crystal, case, functional, remark, "overall Ea (max. rise from any state to a later state, incl. desorption) [eV]"
(101) face of α-cristobalite (SiO2) bearing 4.9 single silanols (≡Si–OH) per square nanometre, "reaction O-Al(iBu)2* → O-AlH(iBu)* + Me2C=CH2 (β-hydride elimination; following O-H* + Al(iBu)3 → O-Al(iBu)2* + isobutane; the grafted Al is bonded to one O and one OH of the surface), A_cell = 1.63 nm²", rev-vdW-DF2//r2SCAN+rVV10, "not checked against measurements; a higher saddle may lie on the way; the path ends above the lowest product, and the step's own rise may be far lower", 1.87